With DFT (r2SCAN), we obtain for hexagonal Ca$_2$LaGa$_6$ (P6/mmm) a unscreened plasma energy of free electrons of 2.86 eV, a lowest plasmon of 13.10 eV, a plasmonic quality −ε1/ε2 at 633 nm of 0.06, a sunlight absorbed by an opaque piece of 50 %, a daylight through a 10 nm film of 35 % and a width of hyperbolic range of 0.00 eV. Calculations on monoclinic Cr$_2$TaSe$_6$ (C2/m) with r2SCAN+rVV10 yield a plasma frequency of 1.96 eV, a rms Fermi velocity of 3.12 ×10⁵ m/s, a resistivity times mean free path of 43.3 ×10⁻¹⁶ Ω m², a lowest plasma frequency of 1.13 eV, a highest plasma frequency of 2.52 eV and a resistivity times mean free path along best axis of 26.5 ×10⁻¹⁶ Ω m².